Q: What does PBEsol give for monoclinic Ag8CaSr3 (Cm)?
A: The longitudinal speed of sound in a polycrystal is 3.418 km/s, the transverse speed of sound in a polycrystal is 1.709 km/s and the elastic Debye temperature is 197.9 K.

Q: What does PBEsol give for cubic InHf3N4 (Pm-3m)?
A: The longitudinal speed of sound in a polycrystal is 5.686 km/s, the transverse speed of sound in a polycrystal is 3.114 km/s and the elastic Debye temperature is 454.4 K.

Task: estimate the PBEsol result for ScAu4In (Cmmm).
Answer: longitudinal speed of sound in a polycrystal 3.599 km/s, transverse speed of sound in a polycrystal 1.642 km/s and elastic Debye temperature 210.2 K

Task: estimate the r2SCAN result for Zr2CP (P4/mmm).
Answer: longitudinal speed of sound in a polycrystal 7.535 km/s, transverse speed of sound in a polycrystal 4.522 km/s and elastic Debye temperature 592.4 K

Q: What does PET-OMat-S (machine-learned potential) give for cubic Sr3PCl3 (Pm-3m)?
A: The longitudinal speed of sound in a polycrystal is 4.610 km/s, the transverse speed of sound in a polycrystal is 2.718 km/s and the elastic Debye temperature is 283.3 K.

Q: What does PBEsol give for orthorhombic Zn3Te2O (Cmc2_1)?
A: The longitudinal speed of sound in a polycrystal is 4.163 km/s, the transverse speed of sound in a polycrystal is 2.128 km/s and the elastic Debye temperature is 257.2 K.

Q: What does PBEsol give for trigonal Zn6Se5S (P31m)?
A: The longitudinal speed of sound in a polycrystal is 4.499 km/s, the transverse speed of sound in a polycrystal is 2.354 km/s and the elastic Debye temperature is 280.3 K.

Task: estimate the HSEsol result for monoclinic Ga2CuLiSe2S2 (C2).
Answer: longitudinal speed of sound in a polycrystal 4.744 km/s, transverse speed of sound in a polycrystal 2.538 km/s and elastic Debye temperature 309.5 K